DFT results

| crystal | space group | system | method | result |
|---|---|---|---|---|
| HfTiTe$_4$ | P2/m | - | HSE06+D3(BJ) | calculated band gap 0.00 eV |
| Zr$_2$Pt$_3$PdSi$_4$ | P-4m2 | neutral V$_\text{Si}$ (site 2 of 3), 40-atom cell, from the pure elements | PET-OMat-S (machine-learned potential) | defect formation energy 1.35 eV |